[r2SCAN] FeNi₆Pd in P4/mmm: volume scaling exponent of the magnetic moment = 0.60, bulk modulus = 208 GPa
[r2SCAN] CrFe2Ir in I4/mmm: volume scaling exponent of the magnetic moment = 0.96, bulk modulus = 174 GPa